formula  case  theory  d<sub>min</sub>(Ru-Al) [Å]  d<sub>min</sub>(Ru-Ni) [Å]  Bader charge of the Ru solute [e]  expansion normal to the boundary relative to the clean boundary [Å]
Ru substituting for Ni at the Σ3 (111)[1-10] symmetric tilt grain boundary in CsCl-type NiAl  7.04 solute atoms per nm²  r²SCAN  2.51  2.79  -2.76  0.12